DFT results

the gas-phase ligand exchange Co(CH2CHCH2)(CO)3 + AlI3 → CoI(CO)3 + Al(CH2CHCH2)I2 / ωB97X-D3(BJ) / Co–C bond distance (reacting bond, first reactant): 1.99 Å / Mayer bond order of the reacting Co-C bond in the first reactant: 1.93 / Co Hirshfeld charge (first reactant): -0.02 e / length of the reacting Al–I bond in the second reactant: 2.43 Å / Mayer bond order of the reacting Al-I bond in the second reactant: 1.29 / Hirshfeld charge on Al in the second reactant: 0.35 e